Computed values

| crystal | symmetry | case | method | remark | result |
|---|---|---|---|---|---|
| BaTiNiP2 | I-4m2, No. 119 | neutral Ni_Ti center, relative to the pure elements, supercell of 25 atoms | OFR2 | doubtful: it includes the strain energy of another functional's geometry | defect formation energy 1.90 eV |
| Ag3Al7 | C2/m, No. 12 | - | EAM (force field) | without LO-TO splitting | top optical phonon 287 cm-1 |
| Mn2Ag2AsS6 | C2/m, No. 12 | - | PET-OMat-S (machine-learned potential) | not the ground state; without LO-TO splitting | top optical phonon 379 cm-1 |
| LaLuNb2O8 | P2, No. 3 | F_O center (site 1 of 4), substitution level 1/16 | HSE | doubtful: the cells may differ in a second way, such as a distortion that only some of them made, so their differences needn't come from the stated change | mean distance from the doped site to its nearest neighbour 2.134 Å; change in volume per atom 1.295 % |